DFT results

When tetragonal TiCuGa2 in P4/mmm, tetragonal is calculated with HSE, the V/N is 14.4 Å3/atom.
When orthorhombic KNaCuAs in Ama2, orthorhombic is calculated with HSE, the frequency of the highest optical mode at Γ in the computed cell is 278.1 1/cm and the ΔH_mix relative to Na2CuAs (Cmcm) and K2CuAs (Cmcm) is 34.85 meV per atom.